DFT results

SnPbS4 (P3m1) by r2SCAN+D3(BJ) → density 5.306 g cm⁻³, ⟨dNN⟩ 2.623 Å, cell parameter a 3.731 Å, lattice parameter c 11.79 Å, mean distance d_avg of the 6 nearest atoms from the Pb site 2.658 Å
tetragonal Cl5Li2Lu (I4/m, No. 87) by LDA (remark: doubtful) → harmonic average of the effective mass of holes over crystal directions 1.121 m_e